Computed values

crystal, symmetry, method, E_form [eV atom⁻¹]
Al6C3N2, R-3m, r²SCAN, -0.63